Calculated properties

Cs2P3 in Fmmm, (111) surface, ending in Cs over P, Cs and P, from the bulk band edges by r²SCAN+rVV10 => ionization potential 2.52 eV
HfZrO₄ in Pc, W_Hf-V_O complex, modeled as an ordered alloy by r2SCAN (remark: some electrons of W_Hf–v_O(-3) may be the host's own; some electrons of W_Hf(-3) may be the host's own) => binding energy (positive if they attract) (W_Hf(-3) + v_O(0) → W_Hf–v_O(-3)) 1.63 eV
Sm(SeO₃)Cl in Pnma, Oᵢ center, chemical potentials set by the host's decomposition products by r²SCAN with HSE06 band edges => formation energy with Fermi level in mid gap 2.32 eV
NbPt3 in Pmmn, (010) surface, ending in NbPt over 2 Pt and, on the other side, ending in 2 Pt over NbPt by r2SCAN => mean surface energy 2.45 J/m², mean tensile surface stress averaged over directions 1.9 N/m
CuWO₃F₂ in P2₁/m, (101̄) face, terminated by 2 F over W, from the bulk band edges by r2SCAN => ionization potential 7.80 eV
B2 LaAg, (111) face, terminated by Ag over La by r2SCAN => work function 3.16 eV
HfTe₃ in P2₁/m, (001) face, terminated by 2 Te over Hf by r²SCAN+rVV10 => cleavage energy 24.4 meV/Å², tensile surface stress averaged over directions -0.3 N/m
Ag₂BeSiSe₄ in I4̄, P_Si center by r²SCAN with HSE06 band edges => unpaired electrons (charge +1) 0.00, unpaired electrons (charge 0) 1, unpaired electrons (charge -1) 0.00
Ru7IrO16 in Immm, (011) surface, ending in half a plane of Ru over O, RuO2, O, Ru, O, RuO2, O, Ru, O and RuO2 by r2SCAN => work function 4.98 eV
Ba₄GeSiS₈ in Pmc2₁, (110) face, terminated by 2 S (out of Ba₂GeSiS₄) over Ba₂GeSiS₂ (out of Ba₂GeSiS₄) and 3 S by r²SCAN+rVV10 => outer atoms move out from slab middle (S) -0.02 Å
Bi₃(TeO₆)(BO₃) in P6₃, V_Bi center by r²SCAN with HSE06 band edges (remark: further charges may be stable) => zero phonon line (electron capture at charge -2) 2.66 eV, relaxation energy (electron capture at charge -2) 1.28 eV, mean phonon energy (electron capture at charge -2) 48 meV, lower bound on the Huang Rhys factor (electron capture at charge -2) 26.8, classical barrier to nonradiative capture (electron capture at charge -2) 0.38 eV, emission peak if radiative (electron capture at charge -2) 1.38 eV
MgGaF5 in C2221, O on F's site, site 4a at 0.66 0 0, in the growth that favours it most by r²SCAN with HSE06 band edges => formation energy with Fermi level at valence band top (charge +1) 0.01 eV, formation energy with Fermi level at valence band top (charge 0) 1.81 eV, formation energy with Fermi level at valence band top (charge -1) 6.22 eV
AsP₅ in Cm, V_P center, 2a position (0.04, 0, 0.49), optimal growth conditions for forming this defect by r²SCAN+rVV10 with HSE06 band edges => formation energy with Fermi level at valence band top (charge 0) 1.83 eV, formation energy with Fermi level at valence band top (charge -1) 1.88 eV
(NH₄)₂NaInF₆ in Fm3̄m, (110) face, terminated by 2 F over 2 H, from the bulk band edges by HSE06 => electron affinity 2.38 eV
CaCu5-type YNi₅, (101̄0) face, terminated by Ni over 2 Ni by r2SCAN => work function 4.84 eV
ZrVF₆ in Fm3̄m, (100) face, terminated by a half layer of F over ZrVF₄, 2 F and ZrVF₄, from the bulk band edges by HSE06 => ionization potential 5.87 eV